D022 vanadium trialuminide(100) slab, slab thickness = 5.6 Å
functional: DFT-LDA
remark: doubtful: it includes the strain energy of another functional's geometry
surface energy σ: 2.3 J m⁻²

trigonal HgScRbBr6(11-20) slab [P312], slab thickness = 10.6 Å
functional: r2SCAN+D3(BJ)
surface energy σ: 0.2 J m⁻²

tetragonal Zn4Cu2La(101) slab [I4/mmm], slab thickness = 8.0 Å
functional: HSE06 hybrid DFT
remark: doubtful: it includes the strain energy of another functional's geometry
surface energy σ: 1.3 J m⁻²

trigonal La2UO6(11-20) slab [P-3m1], slab thickness = 7.8 Å
functional: HISS+SOC
remark: doubtful: it includes the strain energy of another functional's geometry
surface energy σ: 1.0 J m⁻²

La3Pd3Ge [Imm2], (010) surface, 10.8 Å film
functional: SOGGA
remark: doubtful: it includes the strain energy of another functional's geometry
surface energy σ: 1.2 J m⁻²

orthorhombic BiGa2SbO8(100) slab [Cmmm], slab thickness = 9.7 Å
functional: r2SCAN+D3(BJ)
remark: doubtful: it includes the strain energy of another functional's geometry
surface energy σ: 2.1 J m⁻²

Zr8Cu [I4/mmm], (001) surface, 4.2 Å film
functional: MEAM (force field)
surface energy σ: 2.3 J m⁻²

orthorhombic ordered Cd0.5Zn0.5S(110) slab [Pmc2_1], slab thickness = 6.8 Å
functional: HSE06 hybrid DFT
surface energy σ: 0.4 J m⁻²